According to HSE06 on r²SCAN geometries, a Zn atom (bonded to 4 O at 1.91 to 2.13 Å) in am-InGaZnO₄ (defect-free, quenched sample 4) (remark: such values missed their lab check; a learned potential made the glass) has a ⁶⁷Zn quadrupolar coupling constant C_Q of -23.9 MHz.